First-principles data

Task: estimate the r2SCAN result for a (101)-oriented surface of Cu$_2$Pt$_3$W (P4/mmm, No. 123) (d$_{slab}$ = 8.0 Å).
Answer: electronic DOS in a window of about ±0.2 eV centered on the Fermi energy 0.632 states/eV per atom

Q: What does r2SCAN+rVV10 give for the (311) surface of L12 Fe3Ga (Pm-3m) (4.3 Å film)?
A: The electronic DOS in a window of about ±0.2 eV centered on the Fermi energy is 0.574 states/eV per atom, the spin polarization near E$_F$ is -34.97 % and the maximum spin magnetic moment on a single atom is 3.005 μB.

Q: What does r2SCAN+SOC give for a (11$\bar{2}$0)-oriented surface of Y$_5$N (R$\bar{3}$m, No. 166) (d$_{slab}$ = 3.5 Å)?
A: The electronic DOS in a window of about ±0.2 eV centered on the Fermi energy is 1.480 states/eV per atom.

Task: estimate the LDA result for Zn$_2$NiSc$_3$ (P4/mmm, No. 123).
Answer: electronic DOS in a window of about ±0.2 eV centered on the Fermi energy 0.797 states/eV per atom

Q: What does HSE06 give for the (110) surface of MgIrZn (I4mm) (17.8 Å film)?
A: The electronic DOS in a window of about ±0.2 eV centered on the Fermi energy is 0.283 states/eV per atom.

Q: What does WC give for the (010) surface of HfZr2Rh2NiAl3 (Amm2) (18.2 Å film)?
A: The electronic DOS in a window of about ±0.2 eV centered on the Fermi energy is 0.706 states/eV per atom.

Q: What does r2SCAN give for the (110) surface of FePt2Zn (P4/mmm) (5.9 Å film)?
A: The electronic DOS in a window of about ±0.2 eV centered on the Fermi energy is 0.614 states/eV per atom, the spin polarization near E$_F$ is -50.02 % and the maximum spin magnetic moment on a single atom is 3.511 μB.

Task: estimate the r2SCAN result for a (100)-oriented surface of PdPtCo$_2$ (P4/nmm, No. 129) (d$_{slab}$ = 8.0 Å).
Answer: electronic DOS in a window of about ±0.2 eV centered on the Fermi energy 0.913 states/eV per atom, spin polarization near E$_F$ -63.71 % and maximum spin magnetic moment on a single atom 2.206 μB

Q: What does mBEEF give for a (11$\bar{2}$0)-oriented surface of YLaSeS (R3m, No. 160) (d$_{slab}$ = 12.1 Å)?
A: The electronic DOS in a window of about ±0.2 eV centered on the Fermi energy is 0.516 states/eV per atom.

Q: What does HSE06 give for a (010)-oriented surface of Ir$_3$Ti$_4$ (P$\bar{1}$, No. 2) (d$_{slab}$ = 11.5 Å)?
A: The electronic DOS in a window of about ±0.2 eV centered on the Fermi energy is 0.549 states/eV per atom.

Task: estimate the r2SCAN result for the (10-11) surface of MgSnP (R-3m) (7.6 Å film).
Answer: electronic DOS in a window of about ±0.2 eV centered on the Fermi energy 0.431 states/eV per atom

Q: What does PBEsol give for a (001)-oriented surface of NiZrHf$_2$ (Pnma, No. 62) (d$_{slab}$ = 8.6 Å)?
A: The electronic DOS in a window of about ±0.2 eV centered on the Fermi energy is 1.115 states/eV per atom.

Q: What does r2SCAN give for a (100)-oriented surface of Ru$_3$TaTi$_2$ (Cmmm, No. 65) (d$_{slab}$ = 8.7 Å)?
A: The electronic DOS in a window of about ±0.2 eV centered on the Fermi energy is 0.676 states/eV per atom.

Task: estimate the PBEsol result for a (110) thin film of Pd$_2$Cr$_3$ (thickness of about 8 Å, with substitution of the outermost Cr by Fe) (remark: doubtful).
Answer: electronic DOS in a window of about ±0.2 eV centered on the Fermi energy 1.084 states/eV per atom, spin polarization near E$_F$ 11.69 % and maximum spin magnetic moment on a single atom 2.001 μB

Task: estimate the rMS-RPBEl result for a (110)-oriented surface of RuB (I4$_1$md, No. 109) (d$_{slab}$ = 9.0 Å).
Answer: electronic DOS in a window of about ±0.2 eV centered on the Fermi energy 0.691 states/eV per atom

Q: What does r2SCAN+rVV10 give for a 2D sheet of InGe$_6$Te$_8$ (R$\bar{3}$, No. 148) (number of layers: 2)?
A: The electronic DOS in a window of about ±0.2 eV centered on the Fermi energy is 0.524 states/eV per atom.

Task: estimate the r2SCAN result for a (010)-oriented surface of W$_2$Ta$_2$C$_3$Si (C2/m, No. 12) (d$_{slab}$ = 4.6 Å).
Answer: electronic DOS in a window of about ±0.2 eV centered on the Fermi energy 0.429 states/eV per atom

Task: estimate the r2SCAN+SOC result for a (10$\bar{1}$0)-oriented surface of In$_3$Ir$_2$Ti$_3$ (P$\bar{6}$2m, No. 189) (d$_{slab}$ = 19.0 Å).
Answer: electronic DOS in a window of about ±0.2 eV centered on the Fermi energy 0.490 states/eV per atom

Q: What does PBEsol give for a (010)-oriented surface of Ga$_2$Ca$_3$Ge$_4$ (C2/m, No. 12) (d$_{slab}$ = 6.1 Å) (remark: doubtful: the cells may differ in a second way, such as a distortion that only some of them made, so their differences needn't come from the stated change)?
A: The electronic DOS in a window of about ±0.2 eV centered on the Fermi energy is 0.450 states/eV per atom.

Q: What does PBEsol give for a (100)-oriented surface of Co$_2$B (I4/mcm, No. 140) (d$_{slab}$ = 4.9 Å)?
A: The electronic DOS in a window of about ±0.2 eV centered on the Fermi energy is 1.386 states/eV per atom, the spin polarization near E$_F$ is -58.23 % and the maximum spin magnetic moment on a single atom is 1.256 μB.

Q: What does r2SCAN give for PtMg$_4$Si$_2$ (R$\bar{3}$m, No. 166)?
A: The electronic DOS in a window of about ±0.2 eV centered on the Fermi energy is 0.355 states/eV per atom.

Q: What does MS1 give for a (100)-oriented surface of Ga$_3$InCu (P2$_1$/m, No. 11) (d$_{slab}$ = 11.9 Å)?
A: The electronic DOS in a window of about ±0.2 eV centered on the Fermi energy is 0.314 states/eV per atom.

Q: What does PBEsol give for a (010)-oriented surface of GaY$_3$Se$_2$ (Immm, No. 71) (d$_{slab}$ = 11.5 Å)?
A: The electronic DOS in a window of about ±0.2 eV centered on the Fermi energy is 0.316 states/eV per atom.

Task: estimate the r2SCAN+D3(BJ)-ATM result for a sheet of PdBr3 (C2/m) (2 layers) (remark: doubtful: the cells may differ in a second way, such as a distortion that only some of them made, so their differences needn't come from the stated change).
Answer: electronic DOS in a window of about ±0.2 eV centered on the Fermi energy 0.830 states/eV per atom